| Crystal | Symmetry | Method | Largest local magnetic moment (spin contribution) [μB] |
|---|---|---|---|
| RbNdO₂ | R3̄m | hybrid DFT (HSE06) | 2.824 |